Simulation summary

aqueous [Sc(OH)3(H2O)3], octahedral, singlet; B3LYP-D4/C-PCM with 12 explicit outer waters; mean Sc–O(hydroxo) distance: 2.031 angstrom; average Sc–O distance to the coordinated water molecules: 2.263 angstrom; average hydrogen-bond number ⟨NHB⟩ (donor: solute, acceptor: outer waters): 7.3; average number of hydrogen bonds accepted from outer-sphere water molecules: 5.3